Simulation summary

ZnBe3Se4 (space group Pmn21) | r2SCAN+rVV10 | shear modulus 48 GPa | Young's modulus 118 GPa